In4SiSb2Te (I-42m, no. 121); the study of doping limits (r2SCAN+rVV10, against HSE06's band edges); upper limit of the Fermi level under n-type doping, measured down from the CBM: 0.05 eV; lowest Fermi level attainable by p-type doping, referenced to the VBM: 0.60 eV